Computed values

Formula; Space group; Theory; Remark; Mean electron effective mass [electron masses]
hexagonal Na2K4AsP; P-6m2, No. 187; r²SCAN; -; 0.16
tetragonal Sc4GaN5; I-4, No. 82; LDA; -; 1.85
Ti4Pt4Pb3Si; Pmm2; PBEsol; -; 1.45
cubic SnMnF6; Fm-3m, No. 225; MGGAC; not the ground state; 0.55
Al5PSb4; I-4; r²SCAN; doubtful; 0.35
monoclinic Al2Ga3N4P; Cm, No. 8; TASK; -; 0.24
rhombohedral HgPb4Se2Te3; R3m, No. 160; HISS; -; 0.18
orthorhombic Tl2GeClBr3; Immm, No. 71; r²SCAN; -; 0.16
Ba2SeF2; I4/mmm; PBEsol; -; 0.87
trigonal TlCaO6Cl; P312, No. 149; GAM; -; 0.41
tetragonal AuRb2F5; P4/mmm, No. 123; r²SCAN; doubtful; 2.21
YInS2; P63/mmc; r²SCAN; -; 0.44